Simulation summary

crystal; symmetry; functional; mean electron effective mass [m_e]
rhombohedral ordered Mg0.5Zn0.5Se; No. 160; DFT-LDA; 0.12